Crystal, Symmetry, System, Theory, Remark, Result
MgB2GeN4, I-42m, at 8 GPa, PBEsol, -, static dielectric constant κ 11
RbK3Na2P2, P3m1, -, MACE-MPA-0 (machine-learned potential), -, second-order elastic constant C44 11.27 GPa; Poisson's ratio (Hill) 0.226; polycrystalline longitudinal sound velocity 3.843 km/s; polycrystalline transverse sound velocity 2.287 km/s; Debye temperature ΘD from the average sound velocity 239.3 K
CoPtSi4, P4/mmm, -, PBEsol, doubtful: the cell and its end members may not have kept one structure, mixing energy relative to CoSi2 and PtSi2 in the Fm-3m structure -13.06 meV/atom
GaAl3As4, P-43m, +3% biaxial strain in the (001) plane, PBEsol, -, frequency of the lowest Γ-point optical mode (negative values denote imaginary frequencies) 82.32 cm^-1; lattice thermal conductivity (κxx + κyy + κzz)/3 at 300 K 34.80 W/m-K; in-plane (⊥ c) lattice thermal conductivity at 300 K 35.70 W/m-K; phonon thermal conductivity along the c-axis at 300 K 33.01 W/m-K; orientation-averaged phonon thermal conductivity at 300 K for isotopically pure material 35.16 W/m-K